Hg2O (space group C2/c) | r2SCAN+rVV10 | energy of formation: -0.29 eV/atom
thallium cobalt aluminum oxide (TlCo$_2$AlO$_6$) (space group C2/m) | r2SCAN+rVV10 | energy of formation: -1.69 eV/atom
ordered Cs$_{0.75}$Li$_{0.25}$Sn (space group Cmc2$_1$) | DFT-r2SCAN | energy of formation: -0.40 eV/atom
intermetallic Pd$_2$Al (space group Pnma) | DFT-PBE | energy of formation: -0.82 eV/atom
D022-TiNi$_3$ | DFT-r2SCAN | energy of formation: -0.40 eV/atom; vs lab value: TiNi3 (P63/mmc): formation enthalpy -140.3 kJ/mol
NaFeCl4 (space group P212121) | r2SCAN+U | energy of formation: -1.39 eV/atom
boron oxyfluoride (BOF) (space group Pmn2$_1$) | r2SCAN+D4 | energy of formation: -2.74 eV/atom; vs lab value: BOF (phase not stated): formation enthalpy -2.826 eV/atom (298.15 K, solution calorimetry)
SrHgSiTe$_4$ (space group I222) | DFT-r2SCAN | energy of formation: -0.65 eV/atom